Calculated properties

PET-MAD-S 1.6 (machine-learned potential) run on Ti3MoPt [Cmcm] finished: minimum optical phonon frequency ω_min at the Γ point (imaginary modes negative) = 94.62 cm^-1
PET-OMat-S (machine-learned potential) run on Ba2AuCu [No. 38] finished: minimum optical phonon frequency ω_min at the Γ point (imaginary modes negative) = 58.72 cm^-1
PBEsol run on KMgSbCl6 [P312] finished: minimum optical phonon frequency ω_min at the Γ point (imaginary modes negative) = 32.15 cm^-1
Stillinger-Weber (force field) run on Hg5SeTe4 [No. 82] finished: minimum optical phonon frequency ω_min at the Γ point (imaginary modes negative) = 51.47 cm^-1
PBEsol run on LaVN2 [No. 152] finished: minimum optical phonon frequency ω_min at the Γ point (imaginary modes negative) = 106.0 cm^-1
PBEsol run on Y5Sc4Rh4 [No. 87] finished: minimum optical phonon frequency ω_min at the Γ point (imaginary modes negative) = 41.04 cm^-1
rVV10 run on Sn2PtS6 [No. 12] finished: minimum optical phonon frequency ω_min at the Γ point (imaginary modes negative) = 63.37 cm^-1
Stillinger-Weber (force field) run on Cd4S3Te [No. 8] finished: minimum optical phonon frequency ω_min at the Γ point (imaginary modes negative) = 74.36 cm^-1
PBEsol run on MgNi4P2 [No. 166] finished: minimum optical phonon frequency ω_min at the Γ point (imaginary modes negative) = 94.66 cm^-1
PBEsol run on pyroxene SrCoGe2O6 finished: minimum optical phonon frequency ω_min at the Γ point (imaginary modes negative) = 74.34 cm^-1
PBEsol run on Ba2Au6AgZn [No. 12] finished: minimum optical phonon frequency ω_min at the Γ point (imaginary modes negative) = 24.78 cm^-1
MACE-MPA-0 (machine-learned potential) run on Mg2FeGa3 [No. 194] finished: minimum optical phonon frequency ω_min at the Γ point (imaginary modes negative) = 42.72 cm^-1